{"compound": "surface reaction CHCHCHCHC(CH)O_ads → CHCHCHCHC(C)O_ads + H_ads on single-crystal Ir(211)", "method": "rev-vdW-DF2", "remark": "this method missed its lab check", "activation energy from the adsorbed reactant [eV]": 1.03}
{"compound": "MoSi2(110) surface step SiCl2OH(a) → SiClOH(a) + Cl(a) (tetragonal phase, Mo/Si-terminated)", "method": "r2SCAN+rVV10//rev-vdW-DF2", "remark": "the same calculation in rev-vdW-DF2 missed its lab check; the saddle is mainly another motion than the bond's breaking", "activation energy from the adsorbed reactant [eV]": 0.02}
{"compound": "reaction Al(N(CH3)2)2(acac)* → Al(N(CH3)2)2* + acac* on Al-terminated θ-CuAl2(001)", "system": "acac: acetylacetonate", "method": "rev-vdW-DF2", "remark": "this method missed its lab check; the surface itself rearranges; DFT didn't follow the whole path", "activation energy from the adsorbed reactant [eV]": 1.23, "E_a,app (from the gas-phase reactant) [eV]": -1.49}
{"compound": "reaction Ru(C2H5)Cp(CO)2* → Ru(C2H5)Cp(CO)* + CO* on Ru(10-15)", "method": "optB88-vdW//rev-vdW-DF2", "remark": "the same calculation in rev-vdW-DF2 missed its lab check", "activation energy from the adsorbed reactant [eV]": 0.20, "E_a,app (from the gas-phase reactant) [eV]": -3.13}
{"compound": "decomposition of adsorbed Mo(CH2CHCH2)(CO)2 to adsorbed Mo(CO)2 and adsorbed CH2CHCH2 on the Mo(321) surface", "method": "r2SCAN+rVV10//rev-vdW-DF2", "remark": "the same calculation in rev-vdW-DF2 missed its lab check; the barrier may be far too high, as the path may not begin at the reactant's lowest pose; DFT didn't follow the whole path", "activation energy from the adsorbed reactant [eV]": 1.02}
{"compound": "Al(C2H5)2F(ads) → Al(C2H5)2(ads) + F(ads) on NiAl(110) with mixed Al/Ni termination", "method": "optB88-vdW//rev-vdW-DF2", "remark": "the same calculation in rev-vdW-DF2 missed its lab check; the top lies below the separated reactants or products", "activation energy from the adsorbed reactant [eV]": 0.53, "E_a,app (from the gas-phase reactant) [eV]": -1.05}
{"compound": "reaction AlH(MeCp)* → AlH* + (MeCp)* on Al/Sc-terminated Al3Sc(111)", "method": "rev-vdW-DF2", "remark": "this method missed its lab check", "activation energy from the adsorbed reactant [eV]": 0.62}
{"compound": "surface reaction CH3C(C)CH3_ads → CH3C(C)CH2_ads + H_ads on single-crystal Rh(111)", "method": "rev-vdW-DF2", "remark": "this method missed its lab check", "activation energy from the adsorbed reactant [eV]": 0.70}
{"compound": "fragmentation of surface-bound Mo(NH)Cl2 into surface-bound MoCl2 and NH on the (001) face of beta-Mo2N terminated by molybdenum and nitrogen", "method": "rev-vdW-DF2", "remark": "this method missed its lab check", "activation energy from the adsorbed reactant [eV]": 1.03}
{"compound": "reaction Al(CH3)(Cp)* → Al(Cp)* + CH3* on Al-terminated Al3Ta(110)", "method": "RPBE//rev-vdW-DF2", "activation energy from the adsorbed reactant [eV]": 0.48}
{"compound": "CCC(a) → C2(a) + C(a), CoAl(110), Al/Co termination", "method": "RPBE//rev-vdW-DF2", "remark": "the program warned about an electronic state", "activation energy from the adsorbed reactant [eV]": 1.41}
{"compound": "ligand-loss step on Al/Rh-terminated RhAl(110) (Rh(CH3CH(CH2)CH3)F3* → RhF3* + CH3CH(CH2)CH3*)", "method": "RPBE//rev-vdW-DF2", "remark": "an earlier saddle may be higher", "activation energy from the adsorbed reactant [eV]": 1.13}
{"compound": "cleavage of hydrogen from surface-bound CH2NH, with CHNH and H both staying adsorbed, on C54-TiSi2(111) terminated by silicon", "method": "optB88-vdW//rev-vdW-DF2", "remark": "the same calculation in rev-vdW-DF2 missed its lab check", "activation energy from the adsorbed reactant [eV]": 0.83, "E_a,app (from the gas-phase reactant) [eV]": -0.88}
{"compound": "CHCHCCH* → C2H2* + CHC* over the Si-terminated (011) facet of IrSi (b < a < c)", "method": "r2SCAN+rVV10//rev-vdW-DF2", "remark": "the same calculation in rev-vdW-DF2 missed its lab check", "activation energy from the adsorbed reactant [eV]": 2.32}
{"compound": "the reaction SiHN(CH3)2* → SiN(CH3)2* + H* on Si-terminated HfSi(210) (axes b < c < a)", "method": "rev-vdW-DF2", "remark": "this method missed its lab check", "activation energy from the adsorbed reactant [eV]": 0.56}
{"compound": "surface reaction CH3CH(CH3)NC(CH3)N_ads → CH3C(CH3)NC(CH3)N_ads + H_ads on single-crystal Cu(111)", "method": "RPBE//rev-vdW-DF2", "activation energy from the adsorbed reactant [eV]": 1.02}
{"compound": "the reaction SiHOC(CH3)(CHC(CH3)(O))* → acac* + SiH* on Co(0001)", "system": "acac: acetylacetonate", "method": "optB88-vdW//rev-vdW-DF2", "remark": "the same calculation in rev-vdW-DF2 missed its lab check", "activation energy from the adsorbed reactant [eV]": 0.67}
{"compound": "COH* → CO* + H* step on the Al-terminated γ-TiAl(110) slab", "method": "r2SCAN+rVV10//rev-vdW-DF2", "remark": "the same calculation in rev-vdW-DF2 missed its lab check; the slab's lower magnetic state isn't used", "activation energy from the adsorbed reactant [eV]": 0.79}
{"compound": "cyclo[CCCHCHCH]* to CCHCHCHC* over Si-terminated Mo3Si(110)", "method": "RPBE//rev-vdW-DF2", "activation energy from the adsorbed reactant [eV]": 1.11}
{"compound": "conversion of adsorbed cyclo[C(CCH2)CCCHCH] to adsorbed CH2CC(C)CHCHC on NiSi(111) terminated by both Ni and Si", "method": "RPBE//rev-vdW-DF2", "remark": "the surface itself rearranges; the barrier may be too low, as DFT didn't follow the whole path; a much lower path may exist", "activation energy from the adsorbed reactant [eV]": 2.19}
{"compound": "Al(CH3)2F* → Al(CH3)2* + F* on the Al-terminated RuAl(100) surface", "method": "r2SCAN+rVV10//rev-vdW-DF2", "remark": "the same calculation in rev-vdW-DF2 missed its lab check", "activation energy from the adsorbed reactant [eV]": 1.21, "E_a,app (from the gas-phase reactant) [eV]": -0.97}
{"compound": "surface reaction Al(Me-amd)I(ads) → AlI(ads) + Me-amd(ads) on IrAl(110) with mixed Al/Ir termination", "system": "Me-amd: N,N'-dimethylacetamidinate", "method": "rev-vdW-DF2", "remark": "this method missed its lab check; DFT didn't follow the whole path", "activation energy from the adsorbed reactant [eV]": 0.59}
{"compound": "reaction iPr-dad* → 2 CH3CH(CH3)NCH* on Si-terminated CoSi2(111)", "system": "iPr-dad: 1,4-diisopropyl-1,4-diazabutadiene", "method": "rev-vdW-DF2", "remark": "this method missed its lab check", "activation energy from the adsorbed reactant [eV]": 0.94, "E_a,app (from the gas-phase reactant) [eV]": -1.60}